According to HSE06 ΔSCF on r2SCAN+rVV10 geometries, a surface Si atom (bonded to F and 3 Si, and to N of the adsorbate; 1.1 Å below the adsorbate-free surface's top heavy atom) beside intact adsorbed Ta(NMe2)5 on F–Si(100)(2×1) with one Si–F bond per dimer atom (coverage 0.85 per nm²) (remark: its lab check passed, but had no case like this; at best metastable, as a reacted form is lower) has a binding energy Eb of the silicon 2p3/2 level with respect to the vacuum level of the surface without adsorbates (calibrated to one measured line) of 107.05 eV and an EB(Si 2p3/2) − EB(substrate Si 2p3/2) of 1.33 eV. At the r2SCAN ΔSCF on r2SCAN+rVV10 geometries level, a surface Si atom (bonded to 2 Si and Ge, and to Cl and Ti of the adsorbate; 0.7 Å below the adsorbate-free surface's top heavy atom) beside reacted TiCl4 (split into Cl3Ti (on Ge and Si) and Cl (on Si)) on adsorbate-free (100) surface of Si0.5Ge0.5 with p(2×2)-ordered tilted dimers (coverage 0.82 per nm²) (remark: its lab check passed, but had no case like this; one random arrangement of the alloy; other products may be lower) shows a binding energy Eb of the silicon 2p3/2 level with respect to the vacuum level of the surface without adsorbates (calibrated to one measured line) of 105.02 eV, an EB(Si 2p3/2) − EB(substrate Si 2p3/2) of 0.81 eV, an initial-state part of BE(Si 2p3/2) − BE(substrate Si 2p3/2) of 0.68 eV and a ΔBE_final(Si 2p3/2) vs. substrate peak of 0.13 eV. According to HSE06 ΔSCF on r2SCAN+rVV10 geometries, a surface Si atom (bonded to H, O and 2 C, and to B of the adsorbate; 1.5 Å below the adsorbate-free surface's top heavy atom) beside reacted BH3 (turned into CH6B (with CH3 from the slab, on Si)) on α-cristobalite SiO2(101) with 2.4 OSiMe3 and 2.4 OH per nm² (coverage 0.61 per nm²) (remark: its lab check passed, but had no case like this; one of several forms of this termination; other products may be lower) has a binding energy Eb of the silicon 2p3/2 level with respect to the vacuum level of the surface without adsorbates (calibrated to one measured line) of 106.91 eV and an EB(Si 2p3/2) − EB(substrate Si 2p3/2) of -0.96 eV.